Computed values

| Compound | Case | Method | Remark | HOMO level of the slab before the etch step (E_vac = 0) [eV] | Energy of the lowest unoccupied state of the initial slab, referenced to vacuum [eV] |
|---|---|---|---|---|---|
| amorphous SiO2 slab carrying 4.1 F atoms per nm² of surface | etch step (*O)SiF3 + CF2(g) → SiF3-CF2-*O (CF2 inserting into the Si-O back bond; once the site has reacted with 1 HF), at a site with one Si that starts bonded to F at 1.56, F at 1.57, F at 1.57 and O at 1.61 Å, whose 1.61 Å bond breaks, 1.45 nm² cell | r²SCAN+rVV10 | one edge is a state of the slab's back; one patch of a glass that a learned potential made; one site of one small amorphous model; the surface is metastable, as it has a lower form | -8.87 | -2.41 |